Computed values

Mg(BF4)F (C2/c) | DD-r²SCANH | DD-r2SCANH minimum direct gap minus fundamental gap 0.04 eV
tetragonal VAg3O4 (I-42m, no. 121) | DD-r²SCANH with spin-orbit coupling | DD-r2SCANH minimum direct gap minus fundamental gap 0.33 eV